Simulation summary

Within PBE0-D3(BJ), gaseous MoCl5(OH) is found to have a shortest center-to-ligand Mo-Cl distance of 2.270 Å, a maximum Mo-Cl distance between the central atom and its ligands of 2.356 Å, a R(Mo-O), central atom-ligand of 1.834 Å, a q_IAO of the central Mo of 1.41 e and a QTAIM charge on the central Mo of 2.45 e.
Within r2SCAN with HSE06 band edges, interstitial zinc in tetragonal hafnium silicate (I41/amd) (at the chemical-potential limit giving the lowest formation energy, Δμ(Zn) = 0 eV (elemental reference)) (remark: a lower state may be missing; not checked against measurements) is found to have an E_f(q = +2, EF = E_VBM) of -3.98 eV, an E_f(q = +1, EF = E_VBM) of 1.48 eV, an E_f(q = 0, EF = E_VBM) of 6.22 eV, an E_f(q = -1, EF = E_VBM) of 12.63 eV, an E_f(q = -2, EF = E_VBM) of 18.14 eV and a defect formation energy at mid-gap of 3.27 eV.
Within transition-state theory on RPBE//r2SCAN+rVV10, the reaction N-H* + GaMe3 → N-GaMe2* + CH4 (first ligand exchange) on β-Si3N4(0001) with 6.0 NH2 and 6.0 NH per nm² (1.50 nm² cell) (remark: r2SCAN+rVV10 missed its lab check on barriers) is found to have a log10 r (r in s⁻¹ per free site), from the gas phase at 1 Torr and 100 °C of -17.8, a log10 r (r in s⁻¹ per free site), from the gas phase at 1 Torr and 200 °C of -14.2, a log10 r (r in s⁻¹ per free site), from the gas phase at 1 Torr and 300 °C of -11.9 and a log10 r (r in s⁻¹ per free site), from the gas phase at 1 Torr and 400 °C of -10.2.
Within r2SCAN+rVV10, a C atom (bonded to 3 H and Si; one of 3 alike) of intact adsorbed SiMe3(NMe2) on F-terminated Si(100)-(2×1) (one F per dimer atom) (at a coverage of 0.85/nm²) is found to have a bond length d(C-H) of 1.09 Å, a bond length d(C-Si) of 1.86 Å and a perpendicular height above the outermost heavy atom of the adsorbate-free substrate of 1.5 Å.
Intact adsorbed B2H6 on monoclinic HfO2(-111) hydroxylated to 2.3 bridged and 2.3 terminal OH groups/nm² (at a coverage of 0.76/nm²) was studied in r2SCAN on r2SCAN+rVV10 geometries (remark: at best metastable, as a reacted form is lower), where its change in the vacuum energy level from the adsorbate-free to the adsorbate-covered surface equals -0.09 eV.
Within HSE06 on r2SCAN geometries, an O atom (bonded to 2 In and 1 Ga at 1.90 to 2.11 Å) in amorphous mixed oxide of indium, gallium and zinc in the atomic proportions 4:2:3 (defect-free quenched configuration #1) (remark: such values missed their lab check; a learned potential made the glass) is found to have a ¹⁷O quadrupole coupling constant (C_Q) of 5.35 MHz.
An O vacancy holding one H (charge 0; as H on metal; the missing O was bonded to 2 Ga and 2 Zn; nearest metals Zn at 1.8 Å, Ga at 1.9 Å, Zn at 2.2 Å, Ga at 2.3 Å and Ga at 3.2 Å) in a-GaZnO (Ga:Zn = 5:1) was studied in r2SCAN (remark: not checked against measurements; a learned potential made the glass; this form is never the stable one in HSE06), where its second-moment width √M2 of the full In, Ga and H ESR hyperfine envelope equals 65.7 mT, its residual In, Ga and H hyperfine-induced ESR width without the dominant nucleus (SD of the full spectrum about its centre) equals 16.8 mT and its spin PR (fraction of the ~170-atom supercell) equals 0.042.
Within r2SCAN + SOC, orthorhombic Ge4Hf3Ni4 (Immm) (structure optimized with r2SCAN, axes chosen so that c > b > a) is found to have a ballistic conductance per unit area across the (111) plane of 0.225 ×10¹⁵ S/m².